Simulation summary

Cs₂F₇KMg₂ (space group I4/mmm) | DFT (r2SCAN) | average volume per atom 16 Å³ per atom
AuBa₂Zn₂ (space group C2/m) | DFT (r2SCAN) | average volume per atom 31 Å³ per atom
AcPtP (space group P63/mmc) | DFT (r2SCAN) | average volume per atom 23 Å³ per atom
Rb2MgPa2Se6 (space group C2/m) | r2SCAN+rVV10 | average volume per atom 33 Å³ per atom
Tm6Zn23 (space group Fm-3m) | DFT (r2SCAN) | average volume per atom 17 Å³ per atom
NaHg2Br (space group Cmcm) | r2SCAN+rVV10 | average volume per atom 27 Å³ per atom
AlCrFe₁₄ (space group P4/mmm) | DFT (r2SCAN) | average volume per atom 12 Å³ per atom
LaMgZnGa2 (space group I-4m2) | DFT (r2SCAN) | average volume per atom 21 Å³ per atom